Calculated properties

| Crystal | Symmetry | Theory | Remark | Result | measured |
|---|---|---|---|---|---|
| 4H-germanium | P6₃/mmc, #194 | Tersoff (force field) | - | shear modulus (Hill average) 58.07 GPa; Young's modulus (Hill average) 138.8 GPa; energy relative to the P43212 structure -484.7 meV/atom; Poisson's ratio (Hill average) 0.195; Vickers hardness (empirical estimate) 8.769 GPa; longitudinal speed of sound in a polycrystal 5.362 km/s | Ge (Fd-3m): shear modulus = 53.82 GPa (298 K, quasi-isotropic), Young's modulus = 131.7 GPa (298 K), Poisson's ratio = 0.27 (298 K), longitudinal speed of sound = 5.41 km/s; Ge (diamond, Fd-3m): Knoop hardness = 7.65 GPa (300 K) |
| rock-salt AgBr | Fm-3m | PBEsol | - | shear modulus (Hill average) 10.59 GPa; Young's modulus (Hill average) 29.78 GPa; elastic constant C11 78.25 GPa; elastic constant C12 39.74 GPa; elastic constant C44 6.94 GPa | shear modulus = 8.78 GPa (rock salt, single crystal, 300 K, Hill average of measured single-crystal constants, ultrasonic pulse), Young's modulus = 25.3 GPa, C11 = 56.3 GPa (bromyrite, single crystal, 299 K), C12 = 32.8 GPa (cubic, single crystal, 298 K), C44 = 7.3 GPa (single crystal, 298 K) |
| VTa₂O₆ | P-42₁m, #113 | PET-OMat-S (machine-learned potential) | - | shear modulus (Hill average) 86.66 GPa; Young's modulus (Hill average) 223.3 GPa; energy relative to the P42/mnm order 16.96 meV/atom; Poisson's ratio (Hill average) 0.288; longitudinal speed of sound in a polycrystal 6.127 km/s; transverse speed of sound in a polycrystal 3.342 km/s | - |
| Hg₅CdSe₆ | Pm, #6 | PBE | doubtful | shear modulus (Hill average) 11.00 GPa; Young's modulus (Hill average) 30.40 GPa; Poisson's ratio (Hill average) 0.382; longitudinal speed of sound in a polycrystal 2.825 km/s; transverse speed of sound in a polycrystal 1.236 km/s; elastic Debye temperature 132.9 K | - |
| GeSi₁₁ | P3m1, #156 | MACE-MPA-0 (machine-learned potential) | - | shear modulus (Hill average) 52.01 GPa; Young's modulus (Hill average) 129.5 GPa; elastic constant C11 155.6 GPa; elastic constant C12 57.10 GPa; elastic constant C13 32.97 GPa; elastic constant C33 207.8 GPa | - |
| cubic antiperovskite Ca₃NP | - | MACE-MPA-0 (machine-learned potential) | - | shear modulus (Hill average) 47.95 GPa; Young's modulus (Hill average) 116.9 GPa; elastic constant C11 134.0 GPa; elastic constant C12 36.79 GPa; elastic constant C44 47.52 GPa; Poisson's ratio (Hill average) 0.218 | - |
| lutetium stannate | Fd-3m, #227 | MACE-MPA-0 (machine-learned potential) | - | shear modulus (Hill average) 106.9 GPa; Young's modulus (Hill average) 273.4 GPa; elastic constant C11 376.4 GPa; elastic constant C12 121.0 GPa; elastic constant C44 94.88 GPa; Poisson's ratio (Hill average) 0.279 | - |
| B3 aluminum antimonide | - | PET-OMat-S (machine-learned potential) | - | shear modulus (Hill average) 28.23 GPa; Young's modulus (Hill average) 71.11 GPa; elastic constant C11 75.04 GPa; elastic constant C12 36.37 GPa; elastic constant C44 36.38 GPa | shear modulus = 31.1 GPa (zincblende, isotropic polycrystal average), Young's modulus = 79.4 GPa (zincblende, isotropic polycrystal average), C11 = 87.69 GPa (single crystal, 298 K), C12 = 44.3 GPa (300 K), C44 = 41.5 GPa (300 K) |